At the r2SCAN+U level, Cu3K2Ge5O14 [P-1] shows a phonon mean free path at 50% cumulative lattice thermal conductivity at 300 K (BTE, r2SCAN+U) of 19.2 nm and a r2SCAN+U BTE 4ph share of heat-carrying phonon scattering at T = 300 K of 17.3 %.
At the r2SCAN+U level, Ni3Mo2O11Te [C2/m] shows a phonon mean free path at 50% cumulative lattice thermal conductivity at 300 K (BTE, r2SCAN+U) of 45.7 nm and a r2SCAN+U BTE 4ph share of heat-carrying phonon scattering at T = 300 K of 4.9 %.
At the r2SCAN+U level, Ni2FePdO6 [R3] shows a phonon mean free path at 50% cumulative lattice thermal conductivity at 300 K (BTE, r2SCAN+U) of 64.4 nm and a r2SCAN+U BTE 4ph share of heat-carrying phonon scattering at T = 300 K of 2.0 %.
According to r2SCAN+U, 2H-cuprous chromite has a phonon mean free path at 50% cumulative lattice thermal conductivity at 300 K (BTE, r2SCAN+U) of 135.8 nm and a r2SCAN+U BTE 4ph share of heat-carrying phonon scattering at T = 300 K of 13.0 %.
According to r2SCAN+U, Nd3FeO6 [Cmc21] has a phonon mean free path at 50% cumulative lattice thermal conductivity at 300 K (BTE, r2SCAN+U) of 61.9 nm and a r2SCAN+U BTE 4ph share of heat-carrying phonon scattering at T = 300 K of 5.0 %.
According to r2SCAN+U, RaMn2O9As2 [C2] has a phonon mean free path at 50% cumulative lattice thermal conductivity at 300 K (BTE, r2SCAN+U) of 24.0 nm and a r2SCAN+U BTE 4ph share of heat-carrying phonon scattering at T = 300 K of 7.3 %.
According to r2SCAN+U, CdMn2O4 [I41/amd] has a phonon mean free path at 50% cumulative lattice thermal conductivity at 300 K (BTE, r2SCAN+U) of 30.9 nm and a r2SCAN+U BTE 4ph share of heat-carrying phonon scattering at T = 300 K of 5.5 %.
At the r2SCAN+U level, RaCuAsO4F [P212121] shows a phonon mean free path at 50% cumulative lattice thermal conductivity at 300 K (BTE, r2SCAN+U) of 26.6 nm and a r2SCAN+U BTE 4ph share of heat-carrying phonon scattering at T = 300 K of 11.4 %.